Simulation summary

Hf2Hg (space group I4/mmm), r2SCAN structure / r²SCAN + Boltzmann transport with a constant mean free path (remark: this method missed its lab check; the lattice has imaginary phonons at 295 K in one or more functionals; the mean Hall coefficient's sign depends on the scattering that is assumed) / ordinary weak-field Hall coefficient at 295 K (negative if electron-like) (field along a) 1.04 ×10⁻¹⁰ m³/C / ordinary weak-field Hall coefficient at 295 K (negative if electron-like) (field along c) -0.097 ×10⁻¹⁰ m³/C / ordinary weak-field Hall coefficient at 295 K (negative if electron-like) (averaged over directions) 0.662 ×10⁻¹⁰ m³/C
Nb2CP (space group P63/mmc), r2SCAN structure / HSE06 + Boltzmann transport with a constant relaxation time (remark: the same calculation in r2SCAN missed its lab check on Hall coefficients for a constant mean free path) / ordinary weak-field Hall coefficient at 295 K (negative if electron-like) (field along a) -2.58 ×10⁻¹⁰ m³/C / ordinary weak-field Hall coefficient at 295 K (negative if electron-like) (field along c) -1.42 ×10⁻¹⁰ m³/C / ordinary weak-field Hall coefficient at 295 K (negative if electron-like) (averaged over directions) -2.19 ×10⁻¹⁰ m³/C